Simulation summary

Formula; Symmetry; System; Method; Remark; Net p spin on the atom (in its PAW sphere) [electrons]
monoclinic HfO2; P21/c; N on O's site, charge 0, spin 1/2, on the O site with 3 Hf at a mean 2.08 Å, about C1 symmetry, nucleus: N with 3 Hf at 2.10 to 2.18 Å, part of the defect and with the most spin; hybrid DFT (HSE06); this charge is never the stable one; 0.509
beta-trisilicon tetranitride; -; N-site vacancy adjacent to Mg replacing Si, charge 0, spin 1/2, on the N site with 3 Si at a mean 1.73 Å, about Cs symmetry, nucleus: N with 3 Si at 1.69 to 1.76 Å, 3.76 Å from the atom with the most spin, mean of 2 alike; hybrid DFT (HSE06); this charge is never the stable one; 0.019
α-Al2O3; R-3c; N on O's site next to a vacancy of Al, charge -3, spin 1/2, about C1 symmetry, nucleus: N with 3 Al at 1.82 to 1.89 Å, part of the defect and with the most spin; hybrid DFT (HSE06); -; 0.548
low quartz (silicon(IV) oxide); -; H interstitial defect adjacent to P replacing Si, charge +1, spin 1/2, about C1 symmetry, nucleus: O with 1 P at 1.55 Å and 1 Si at 1.68 Å, 1.55 Å from the atom with the most spin; hybrid DFT (HSE06); this charge is never the stable one; 0.089
baddeleyite (zirconium(IV) oxide); -; O-site vacancy adjacent to C replacing O, charge -1, spin 1/2, on the O site with 4 Zr at a mean 2.21 Å and the O site with 3 Zr at a mean 2.09 Å, about C1 symmetry, nucleus: O with 3 Zr at 2.04 to 2.16 Å, 3.79 Å from the atom with the most spin; hybrid DFT (HSE06); -; 0.006
orthorhombic disilicon dinitride oxide; No. 36; N-site vacancy adjacent to F replacing O, charge +1, spin 1/2, about C1 symmetry, nucleus: O with 2 Si at 1.61 to 1.63 Å, 1.61 Å from the atom with the most spin; hybrid DFT (HSE06); this charge is never the stable one; 0.028
monoclinic indium gallium zinc oxide; No. 10; Os replacing Ga, Ga and Zn ordered in rows, charge +3, spin 1, about Cs symmetry, nucleus: O with 1 Os at 1.80 Å, 1 Ga at 2.10 Å and 1 Zn at 2.19 Å, 1.8 Å from the atom with the most spin, mean of 2 alike; hybrid DFT (HSE06); -; 0.110
wurtzite zinc monoxide; -; P replacing O, charge 0, spin 1/2, about C1 symmetry, nucleus: O with 4 Zn at 1.96 to 1.98 Å, 3.3 Å from the atom with the most spin; hybrid DFT (HSE06); -; 0.024
alpha-gallium mononitride; -; Ti replacing Ga, charge 0, spin 1/2, about Cs symmetry, nucleus: N with 3 Ga at 1.93 to 1.94 Å and 1 Ti at 2.01 Å, 2.01 Å from the atom with the most spin, mean of 2 alike; hybrid DFT (HSE06); -; -0.006
β-gallium sesquioxide; No. 12; N replacing O, charge +2, spin 1/2, on the O site with 3 Ga at a mean 1.91 Å, about C1 symmetry, nucleus: O with 3 Ga at 1.83 to 1.95 Å, 2.65 Å from the atom with the most spin; hybrid DFT (HSE06); -; 0.018